crystal  space group  system  functional  remark  result
barium metasilicate  R-3m  -  r2SCAN  -  band edge's slope at 300 K (conduction edge at a fixed lattice) -0.43 meV/K; band edge's zero point shift (conduction edge at a fixed lattice) -257 meV; band edge's shift at 300 K (conduction edge at a fixed lattice) -322 meV
1T-HfS2  P-3m1  -  r2SCAN  -  band edge's slope at 300 K (conduction edge at a fixed lattice) -0.12 meV/K; band edge's zero point shift (conduction edge at a fixed lattice) -51 meV; band edge's shift at 300 K (conduction edge at a fixed lattice) -68 meV
Al2Si2O7  C2/c  -  r2SCAN  -  mean on site force constant (Al) 388 N/m; mean on site force constant (Si) 753 N/m; mean on site force constant (O) 370 N/m
SrZnNi(PO<sub>4</sub>)<sub>2</sub>  P-1  calculated at 600 K  r2SCAN+U  -  frequency below which heat is carried in 100 nm grains (50%) 60 cm-1; frequency below which heat is carried in 100 nm grains (90%) 186 cm-1
FeCr<sub>2</sub>SeS<sub>3</sub>  Cm  calculated at 300 K  r2SCAN  -  lattice thermal conductivity (a) 2.1 W/(m K); lattice thermal conductivity (b) 4.0 W/(m K); lattice thermal conductivity (c) 3.1 W/(m K)
ordered CuGeAs<sub>0.5</sub>P<sub>1.5</sub>  C2  calculated at 600 K  r2SCAN  metallic, and in good metals electrons carry most of the heat; the lattice part leaves out scattering by electrons, so may be too high  lattice thermal conductivity (a) 7.7 W/(m K); lattice thermal conductivity (b) 5.8 W/(m K); lattice thermal conductivity (c) 7.4 W/(m K)
A15 Nb<sub>3</sub>Pt  -  calculated at 600 K  r2SCAN  -  frequency below which heat is carried (50%) 91 cm-1; frequency below which heat is carried (90%) 229 cm-1
SrCa3Hf4O12  Pm  -  r2SCAN  without LO-TO splitting  highest zone-center phonon frequency 798 cm⁻¹